Simulation summary

| Formula | Space group | System | Functional | Remark | Lowest optical phonon at the zone centre (negative if imaginary) [cm⁻¹] |
|---|---|---|---|---|---|
| Pb2Sn2SeTe3 | R3m, No. 160 | +1% equibiaxial strain in (0001) | HSE | doubtful: the cells may differ in a second way, such as a distortion that only some of them made, so their differences needn't come from the stated change | -45.07 |
| ScGeTe | P4/nmm, No. 129 | - | PET-MAD-S 1.6 (machine-learned potential) | - | 74.31 |
| Ag2ZnGa2 | P-3m1, No. 164 | - | GGA-PBEsol | - | 51.23 |
| RuRh2Ag | P3m1, No. 156 | - | GGA-PBEsol | - | 67.68 |